Calculated properties

Sn-doped antipolar orthorhombic Pbca HfO$_{2}$ with 18.8% of the cation sites occupied by Sn, no applied stress, one SQS realization with cell contents Hf$_{26}$Sn$_{6}$O$_{64}$ by r2SCAN+rVV10 (remark: not checked against measurements) -> relative energy (polar Pca2_1 phase = 0) -14.8 meV per formula unit
yttrium and tantalum co-doped Hf$_{0.5}$Zr$_{0.5}$O$_{2}$, antipolar orthorhombic phase (Pbca), at 6.25% and 6.25% of cation sites, respectively, no applied stress, one SQS realization with cell contents Hf$_{14}$Zr$_{14}$Y$_{2}$Ta$_{2}$O$_{64}$ by HSE06 on r2SCAN+rVV10 geometries (remark: not checked against measurements) -> relative energy (polar Pca2_1 phase = 0) -10.3 meV per formula unit
Hf$_{0.5}$Zr$_{0.5}$O$_{2}$:Ga,Nb (12.5 and 12.5 cat%, respectively) in the monoclinic P21/c phase, no applied stress, one SQS realization with cell contents Hf$_{12}$Zr$_{12}$Ga$_{4}$Nb$_{4}$O$_{64}$ by DFT (LDA) (remark: not checked against measurements) -> relative energy (polar Pca2_1 phase = 0) -45.5 meV per formula unit
monoclinic (P21/c) HfO$_{2}$ where Al occupies 6.25% of the cation sites and F occupies 3.12% of the anion sites, no applied stress, one SQS realization with cell contents Hf$_{30}$Al$_{2}$O$_{62}$F$_{2}$ by HSE06 on r2SCAN+rVV10 geometries (remark: not checked against measurements) -> relative energy (polar Pca2_1 phase = 0) -69.0 meV per formula unit
HfO$_{2}$ in the tetragonal P42/nmc structure with Cd replacing 6.25% of the cations, charge-balanced by vacancies on 3.12% of the O sites, no applied stress, one SQS realization with cell contents Hf$_{30}$Cd$_{2}$O$_{62}$ by r2SCAN+rVV10 (remark: this method missed its lab check; the tetragonal cell is distorted, and is tetragonal only on average) -> relative energy (polar Pca2_1 phase = 0) 5.1 meV per formula unit
tetragonal (P42/nmc) Hf0.5Zr0.5O2 with Bi on 12.5% of the cation sites and compensating vacancies on 3.12% of the O sites, stress-free, one quasi-random Hf14Zr14Bi4O62 cell by r2SCAN+rVV10 (remark: this method missed its lab check; the tetragonal cell is distorted, and is tetragonal only on average) -> relative energy (polar Pca2_1 phase = 0) -12.1 meV per formula unit
antipolar orthorhombic ZrO$_{2}$ (space group Pbca) in which aluminum substitutes for 6.25% of the cations and fluorine for 3.12% of the anions, no applied stress, one SQS realization with cell contents Zr$_{30}$Al$_{2}$O$_{62}$F$_{2}$ by DFT-PBEsol (remark: not checked against measurements) -> relative energy (polar Pca2_1 phase = 0) 5.5 meV per formula unit
antipolar orthorhombic (Pbca) Hf0.5Zr0.5O2 with Er on 6.25% of the cation sites and compensating vacancies on 1.56% of the O sites, stress-free, one quasi-random Hf15Zr15Er2O63 cell by DFT-r2SCAN (remark: not checked against measurements) -> relative energy (polar Pca2_1 phase = 0) -9.7 meV per formula unit
antipolar Pbca polymorph of HfO$_{2}$ co-substituted with aluminum (6.25% of metal sites) and cerium (3.12% of metal sites) and compensated by oxygen vacancies (1.56% of oxygen sites), no applied stress, one SQS realization with cell contents Hf$_{29}$Al$_{2}$CeO$_{63}$ by HSE06 on r2SCAN+rVV10 geometries (remark: not checked against measurements) -> relative energy (polar Pca2_1 phase = 0) -2.9 meV per formula unit
m-ZrO$_{2}$ (P21/c) with 12.5 cat.% Si filling consecutive cation layers one by one along the polar phase's a axis, Zr$_{28}$Si$_{4}$O$_{64}$ supercell, zero stress by DFT (LDA) (remark: not checked against measurements) -> relative energy (polar Pca2_1 phase = 0) -7.8 meV per formula unit
monoclinic (P21/c) HfO2 with Gd on 3.12% of the cation sites, Sc on 3.12% of the cation sites and compensating vacancies on 1.56% of the O sites, stress-free, one quasi-random Hf30GdScO63 cell by DFT (LDA) (remark: not checked against measurements) -> relative energy (polar Pca2_1 phase = 0) -43.3 meV per formula unit
ZrO$_{2}$ with the monoclinic P21/c structure and 3.12% cationic substitution by Ge, no applied stress, one SQS realization with cell contents Zr$_{31}$GeO$_{64}$ by DFT-PBEsol (remark: not checked against measurements) -> relative energy (polar Pca2_1 phase = 0) -49.3 meV per formula unit
tetragonal P42/nmc phase of ZrO$_{2}$ with Ca on 3.12% of the cation sublattice, 1.56% of O sites vacant for charge compensation and a further 1.56% vacant without compensation, no applied stress, one SQS realization with cell contents Zr$_{31}$CaO$_{62}$ by r2SCAN+rVV10 (remark: this method missed its lab check) -> relative energy (polar Pca2_1 phase = 0) 10.7 meV per formula unit
monoclinic (P21/c) Hf$_{0.5}$Zr$_{0.5}$O$_{2}$ where Ga occupies 3.12% of the cation sites and F occupies 1.56% of the anion sites, no applied stress, one SQS realization with cell contents Zr$_{16}$Hf$_{15}$GaO$_{63}$F by DFT (LDA) (remark: not checked against measurements) -> relative energy (polar Pca2_1 phase = 0) -42.3 meV per formula unit
antipolar Pbca polymorph of HfO$_{2}$ co-substituted with yttrium (6.25% of metal sites) and cerium (3.12% of metal sites) and compensated by oxygen vacancies (1.56% of oxygen sites), no applied stress, one SQS realization with cell contents Hf$_{29}$Y$_{2}$CeO$_{63}$ by DFT-PBEsol (remark: not checked against measurements) -> relative energy (polar Pca2_1 phase = 0) -8.3 meV per formula unit
antipolar Pbca polymorph of Hf$_{0.5}$Zr$_{0.5}$O$_{2}$ co-substituted with aluminum (12.5% of metal sites) and titanium (6.25% of metal sites) and compensated by oxygen vacancies (3.12% of oxygen sites), no applied stress, one SQS realization with cell contents Hf$_{13}$Zr$_{13}$Al$_{4}$Ti$_{2}$O$_{62}$ by DFT-PBEsol (remark: not checked against measurements; a more distorted form of the stress-free polar phase is lower) -> relative energy (polar Pca2_1 phase = 0) 9.7 meV per formula unit
antipolar o-ZrO$_{2}$ (Pbca) with 12.5% Sc cation substitution compensated by 3.12% vacancies on the O sublattice, no applied stress, one SQS realization with cell contents Zr$_{28}$Sc$_{4}$O$_{62}$ by DFT-PBEsol (remark: not checked against measurements; the polar phase is strongly distorted) -> relative energy (polar Pca2_1 phase = 0) 0.6 meV per formula unit
tetragonal HfO$_{2}$ (P42/nmc) doped with nitrogen on 6.25% of the anion sites, charge-balanced by oxygen vacancies on 3.12% of the O sites, Hf$_{32}$O$_{58}$N$_{4}$ supercell, zero stress by DFT-PBEsol (remark: the same calculation in r2SCAN+rVV10 missed its lab check; the tetragonal cell is distorted, and is tetragonal only on average) -> relative energy (polar Pca2_1 phase = 0) 15.4 meV per formula unit
Pbcn-phase HfO$_{2}$ with Nd substituting 6.25% of the cations, compensated by O vacancies at 1.56% of O sites, no applied stress, one SQS realization with cell contents Hf$_{30}$Nd$_{2}$O$_{63}$ by DFT-r2SCAN (remark: not checked against measurements) -> relative energy (polar Pca2_1 phase = 0) 41.9 meV per formula unit
antipolar orthorhombic (Pbca) ZrO2 with Y on 12.5% of the cation sites and compensating vacancies on 3.12% of the O sites, with the dopants clustered on neighbouring sites, Zr$_{28}$Y$_{4}$O$_{62}$ supercell, zero stress by r2SCAN+rVV10 (remark: not checked against measurements; the polar phase is strongly distorted) -> relative energy (polar Pca2_1 phase = 0) -6.2 meV per formula unit
antipolar Pbca polymorph of ZrO$_{2}$ co-substituted with yttrium (12.5% of metal sites) and silicon (6.25% of metal sites) and compensated by oxygen vacancies (3.12% of oxygen sites), no applied stress, one SQS realization with cell contents Zr$_{26}$Y$_{4}$Si$_{2}$O$_{62}$ by DFT-r2SCAN (remark: not checked against measurements) -> relative energy (polar Pca2_1 phase = 0) 8.0 meV per formula unit
HfO$_{2}$ in the tetragonal P42/nmc structure with Be replacing 9.38% of the cations, charge-balanced by vacancies on 4.69% of the O sites, no applied stress, one SQS realization with cell contents Hf$_{29}$Be$_{3}$O$_{61}$ by DFT-r2SCAN (remark: the same calculation in r2SCAN+rVV10 missed its lab check; the polar phase is strongly distorted; a more distorted form of the stress-free polar phase is lower; the tetragonal cell is distorted, and is tetragonal only on average) -> relative energy (polar Pca2_1 phase = 0) -81.4 meV per formula unit
ZrO$_{2}$ in the tetragonal P42/nmc structure with Ni replacing 6.25% of the cations, charge-balanced by vacancies on 3.12% of the O sites, no applied stress, one SQS realization with cell contents Zr$_{30}$Ni$_{2}$O$_{62}$ by DFT (LDA) (remark: the same calculation in r2SCAN+rVV10 missed its lab check) -> relative energy (polar Pca2_1 phase = 0) -35.3 meV per formula unit
indium and niobium co-doped tetragonal-phase Hf$_{0.5}$Zr$_{0.5}$O$_{2}$ (P42/nmc), at 12.5% and 12.5% of cation sites, respectively, no applied stress, one SQS realization with cell contents Hf$_{12}$Zr$_{12}$In$_{4}$Nb$_{4}$O$_{64}$ by r2SCAN+rVV10 (remark: this method missed its lab check) -> relative energy (polar Pca2_1 phase = 0) 36.5 meV per formula unit